orthorhombic MgHg$_2$ZnTe$_4$ in Pmm2, [001] axis strained uniaxially by -2%
functional: r2SCAN
average volume per atom: 33.1 Å³/atom

monoclinic C$_5$H$_8$F$_4$N$_2$O in C2/c
functional: rVV10
lowest zone-center optical phonon frequency (negative if imaginary): 45.31 cm⁻¹

massicot (PbO)
functional: HSE06
calculated bandgap: 2.95 eV
expt.: band gap = 2.7 eV (β-PbO massicot, orthorhombic)

orthorhombic Ni$_3$Ag$_2$Ga in Cmmm
functional: PET-OMat-S (machine-learned potential)
average volume per atom: 13.5 Å³/atom

tetragonal Ge$_8$S$_3$Se$_4$Te in P4/mmm
functional: TM
remark: doubtful: it includes the strain energy of another functional's geometry
formation energy per atom: -0.16 eV atom⁻¹

triclinic Cu$_2$ZnSiS$_3$Te in P1
functional: HSE06
calculated bandgap: 1.57 eV

Rh4CuAl5 in P4/mmm, +2.4% biaxial strain in the (001) plane
functional: BLYP
remark: doubtful
density of electronic states g(E) within roughly 0.2 eV on either side of the Fermi level: 0.412 states/eV per atom

GaAl3P2Sb2 in Cm, +1% biaxial strain in the (001) plane
functional: PBEsol
remark: doubtful: the gap is so narrow that the bands may be inverted
CBM effective mass: 0.33 m0